Calculated properties

Q: What does PBEsol+DMFT give for Sr2TiRuO6 (I4/mmm)?
A: The calculated bandgap energy is 0.00 eV.

Q: What does r2SCAN meta-GGA give for Hf₂Ti₂NbN₅ (R3̄m) (+2.4% (0001) biaxial strain)?
A: The calculated bandgap energy is 0.00 eV.

Task: estimate the DFT (PBEsol) result for AlB2-type TiB2 (P6/mmm).
Answer: calculated bandgap energy 0.00 eV
When it is measured, the band gap is 0 eV (a metal, no gap).

Task: estimate the HSE06 hybrid DFT result for CaRhO₆Br (P312).
Answer: calculated bandgap energy 2.58 eV